interstitial H near the a-ZrO2/a-Al2O3 interface (amorphous Al2O3 layer, 4.7 Å away from interface 2, bonded to 1 oxygen when the charge is +1 and to 2 aluminum when it is -1) was studied in TASK (remark: one site in one model; its depth differs with its charge; the same calculation in HSE06 missed its lab check), where its effective correlation energy U (charge 0) equals -3.37 eV.
H_i near the Al2O3/In0.5Ga0.5As(110) interface (0.1 Å into the amorphous Al2O3 from interface 2, the lower (110) face of In0.5Ga0.5As against Al2O3, bonded to 1 As at charge +1, bonded to 1 As at charge -1) was studied in HISS (remark: one site in one model; not converged with the cell's size; the same calculation in HSE06 missed its lab check), where its effective correlation energy U (charge 0) equals -2.14 eV.